DFT results

compound, case, theory, remark, barrier to pass through the sheet from its physisorption well on the upper side [eV]
one HCl molecule on free-standing monolayer h-BN with a triangular 16-atom hole (ten B and six N) whose 12 rim atoms are replaced by O, "relaxed defect asymmetric between its two sides, one designated the upper", rev-vdW-DF2 on r²SCAN+rVV10 geometries, "r2SCAN+rVV10 missed its lab check on the few such cases measured; partly strain, at r2SCAN+rVV10's lattice constant", 0.098